DFT results

r2SCAN+rVV10 run on monoclinic Y5SnTe5 (space group C2/m) finished: partial DOS of Y 4d states at E_F per eV and Y atom = 0.39, partial DOS of Sn 5s states at E_F per eV and Sn atom = 0.001, partial DOS of Sn 5p states at E_F per eV and Sn atom = 0.087, partial DOS of Te 5s states at E_F per eV and Te atom = 0.001, partial DOS of Te 5p states at E_F per eV and Te atom = 0.040
r2SCAN meta-GGA run on monoclinic La4Zn3In5 (space group Pm) finished: partial DOS of La 5d states at E_F per eV and La atom = 0.95, partial DOS of La 4f states at E_F per eV and La atom = 0.064, partial DOS of Zn 3d states at E_F per eV and Zn atom = 0.011, partial DOS of In 5s states at E_F per eV and In atom = 0.011, partial DOS of In 5p states at E_F per eV and In atom = 0.23
r2SCAN meta-GGA run on Hf2ZnGa3 (space group Cmmm) finished: partial DOS of Hf 5d states at E_F per eV and Hf atom = 0.65, partial DOS of Zn 3d states at E_F per eV and Zn atom = 0.011, partial DOS of Ga 4s states at E_F per eV and Ga atom = 0.030, partial DOS of Ga 4p states at E_F per eV and Ga atom = 0.18
r2SCAN meta-GGA run on orthorhombic Mg8Zn3Ga2 (space group Cmmm) finished: partial DOS of Zn 3d states at E_F per eV and Zn atom = 0.004, partial DOS of Ga 4s states at E_F per eV and Ga atom = 0.037, partial DOS of Ga 4p states at E_F per eV and Ga atom = 0.83